DFT results

We ran r2SCAN+rVV10 on Ce-substituted ZrO2 (monoclinic, P21/c) with a Ce cation fraction of 6.25% (coherent with the (111) plane of the polar phase at +2% biaxial strain, in its own most stable orientation, one SQS supercell (Zr30Ce2O64)) (remark: not checked against measurements) and found that its mean static permittivity (at fixed strain) is 22.4, its static permittivity normal to the film (at fixed strain, with its long axis at about 55° to the film's normal, its twofold axis at about 55° to the film's normal and the normal within its obtuse angle) is 23.2, its mean optical permittivity is 5.16, its lowest principal static permittivity (at fixed strain) is 19.5, its middle principal static permittivity (at fixed strain) is 23.3 and its highest principal static permittivity (at fixed strain) is 24.4.
We ran DFT (LDA) on ferroelectric orthorhombic (Pca2_1) Hf0.5Zr0.5O2 with 1.56% uncompensated oxygen vacancies (per O site) ((111)-oriented film at +2% biaxial strain, single Hf16Zr16O63 special quasirandom structure) (remark: not checked against measurements) and found that its mean static permittivity (at fixed strain) is 25.0, its static permittivity normal to the film (at fixed strain) is 23.8, its mean optical permittivity is 5.55, its static permittivity along the long axis a (at fixed strain) is 21.7, its static permittivity along b (at fixed strain) is 27.4 and its static permittivity along the polar axis c (at fixed strain) is 25.8.